Within HSE06, a neutral Sc-on-Al antisite (site 3 of 4) in ScAl2N3 (space group P3m1) (48-atom cell) is found to have a theoretical largest gap near EF of 4.232 eV and a theoretical gap between the highest occupied and lowest unoccupied levels of 4.232 eV.
As measured, MnCoGe (Pnma) has a saturation moment per atom of 1.29 μB (TiNiSi type). Within LDA, MnCoGe (space group Pnma, No. 62) is found to have a magnetization M of 1.27 μB/atom.
Within LDA, the (0 1 0) face of Pb4SnSe2Te3 (space group Imm2, No. 44) (d_slab = 9.5 Å) is found to have a valence band maximum below the vacuum level of 4.81 eV.
ThS2 (space group Fm-3m, No. 225) was studied in PBEsol, where its theoretical band gap equals 2.35 eV.